| Formula | Symmetry | Case | Theory | Remark | E_surf [J/m²] |
|---|---|---|---|---|---|
| Pb2AuI7 | P-1 | (100) surface, 8.6 Å film | r2SCAN+SOC | doubtful: it includes the strain energy of another functional's geometry | 0.08 |